[DFT-PBEsol] KLi2As (R-3m), S dopant on an As site, 1 in 16 (remark: doubtful): net spin moment of the cell = 0.001 μB, largest spin moment on one atom = 0.000 μB
[DFT-r2SCAN] NaAg2InCl6 (R3), Cd substituting for In, 25% Cd (remark: doubtful): net spin moment of the cell = 0.249 μB, largest spin moment on one atom = 0.035 μB
[DFT-PBEsol] Cs2ThBr5I (I4mm), neutral Br-site vacancy (3-fold site), 36-atom cell: net spin moment of the cell = 1 μB, largest spin moment on one atom = 0.308 μB
[r²SCAN+D3(BJ)] BeZnS2 (Pna21), neutral Zn vacancy, 32-atom cell (remark: doubtful: the moment doesn't fit the electron count, so bands are partly filled on this k-mesh): net spin moment of the cell = 1.852 μB, largest spin moment on one atom = 0.221 μB
[DFT-r2SCAN] Ba2ZrTiO6 (P4mm), neutral Zr self-interstitial, 30-atom cell: net spin moment of the cell = 2 μB
[DFT-r2SCAN] SiO2 (Cmc2_1), F dopant on an O site (site 2 of 5), 1 in 16: net spin moment of the cell = 1 μB, largest spin moment on one atom = 0.081 μB
[DFT (LDA)] LiH3NI (P2_1), neutral H-site vacancy (site 2 of 3), 48-atom cell: net spin moment of the cell = 0.999 μB, largest spin moment on one atom = 0.551 μB
[DFT (LDA)] Na3CrCl6 (P-31c), Br substituting for Cl, 1 in 24: net spin moment of the cell = 12 μB, largest spin moment on one atom = 3.155 μB
[AM05] InGa5AlAs7 (R3m), neutral Ga-site vacancy (site 1 of 5), 42-atom cell (remark: doubtful): net spin moment of the cell = 0.952 μB
[r²SCAN+rVV10] OsCl4 (Cmmm), vanadium dopant on an Os site, 1 in 6: net spin moment of the cell = 1 μB, largest spin moment on one atom = 1.193 μB
[DFT-PBEsol] Ca3CoMnO6 (R-3c), neutral Co on the Mn site, 44-atom cell: net spin moment of the cell = 22 μB, largest spin moment on one atom = 2.617 μB
[HSE12] Cd5Hg3Se2Te6 (Pmm2), Sb dopant on a Te site (site 2 of 4), 1 in 12 (remark: doubtful): net spin moment of the cell = 0.000 μB, largest spin moment on one atom = 0.000 μB